{"compound": "cubic O3SrV", "space_group": "Pm-3m", "system": "double counting: following, bands: pbesol, kelvin: 600", "method": "PBEsol+DMFT at 600 K", "magnetic-ion character at the poorer band edge in DMFT, set to 0 if gapless or if a wide band determines the gap [%]": 0.00}
{"compound": "BF6P", "space_group": "P1", "method": "r²SCAN+rVV10", "mass density [g/cc]": 2.31, "energy relative to the most stable decomposition products [meV atom⁻¹]": 21, "cohesive energy E_c [eV atom⁻¹]": 4.65}
{"compound": "(1 0 1) Nb2O3 surface", "space_group": "C2/c", "method": "r2SCAN", "E_vac − E_F [eV]": 4.27}
{"compound": "Rb3SbTe4", "space_group": "Cmc2_1", "method": "r²SCAN+rVV10", "mass density [g/cc]": 4.44, "energy relative to the most stable decomposition products [meV atom⁻¹]": 22, "cohesive energy E_c [eV atom⁻¹]": 2.73}
{"compound": "CaGeP", "space_group": "P4/nmm", "method": "r2SCAN", "V/N [Å³ per atom]": 22.8}
{"compound": "Bi6Ca15CrMn2N6", "space_group": "P4/mmm", "method": "r²SCAN+rVV10", "net spin moment [μB/atom]": 0.00}
{"compound": "BRe3Si2Zr3", "space_group": "P-62m", "method": "r2SCAN", "shear modulus μ [GPa]": 131, "E [GPa]": 329}
{"compound": "CuTiO3", "space_group": "Cc", "method": "r²SCAN+U", "net spin moment [μB/atom]": 0.00}
{"compound": "AlFeGe2", "space_group": "Cmmm", "method": "r2SCAN", "maximum atomic magnetic moment μ_max [μ_B]": 1.46, "μ_0M_s [T]": 0.00, "magnitude of the spin polarization at the Fermi level [%]": 0.00, "energy by which FM order is favored over the best competing order [meV per magnetic atom]": -57}
{"compound": "SiVZr2", "space_group": "P4/nmm", "method": "r2SCAN", "V/N [Å³ per atom]": 18.0}
{"compound": "O6ScY3", "space_group": "Ia-3", "method": "HSE06", "calculated minimum direct energy gap [eV]": 5.37, "calculated band gap including spin-orbit coupling [eV]": 5.36}
{"compound": "FNSn2Sr6", "space_group": "Fm-3m", "method": "r²SCAN+rVV10", "shear modulus μ [GPa]": 35, "E [GPa]": 83}
{"compound": "KPZn", "space_group": "P6_3/mmc", "method": "HSE06", "calculated E_gap [eV]": 1.77}
{"compound": "B2MgO6Zr", "space_group": "P312", "method": "AFQMC on cohesion (against r²SCAN)", "change in cohesive energy on going from DFT to auxiliary-field QMC [eV atom⁻¹]": -0.01}
{"compound": "(0 2 1) NbNiSi surface", "space_group": "Cmcm", "method": "r2SCAN", "E_vac − E_F [eV]": 4.10}
{"compound": "Li2O6RuW", "space_group": "R3", "method": "r²SCAN+U", "maximum atomic magnetic moment μ_max [μ_B]": 1.12, "μ_0M_s [T]": 0.23, "magnitude of the spin polarization at the Fermi level [%]": 100, "energy by which FM order is favored over the best competing order [meV per magnetic atom]": 78}
{"compound": "As4Co3Sn3", "space_group": "Im-3m", "method": "r²SCAN+rVV10", "heat of formation [eV atom⁻¹]": 0.07}
{"compound": "CuO5Sr4", "space_group": "Cmcm", "method": "HSE06", "calculated E_gap [eV]": 3.53}
{"compound": "Ba3B12O2", "space_group": "I4/mmm", "method": "r2SCAN", "bulk modulus [GPa]": 123}
{"compound": "Al4FeRh3", "space_group": "Im-3m", "method": "r2SCAN", "heat of formation [eV atom⁻¹]": -0.91}
{"compound": "FeHf2ZrN5", "space_group": "Cm", "method": "r2SCAN", "mass density [g/cc]": 8.84, "cohesive energy E_c [eV atom⁻¹]": 6.66, "DOS at E_F [per eV per atom]": 0.029}
{"compound": "half-Heusler MnNiSb", "space_group": "F-43m", "method": "r2SCAN", "heat of formation [eV atom⁻¹]": -0.38}
{"compound": "Al4Mo3Ti9", "space_group": "P4/mmm", "method": "r2SCAN", "net spin moment [μB/atom]": 0.00}
{"compound": "Ti2Fe3Al", "space_group": "P63/mmc", "system": "(11-20) surface", "method": "r2SCAN", "E_vac − E_F [eV]": 3.93}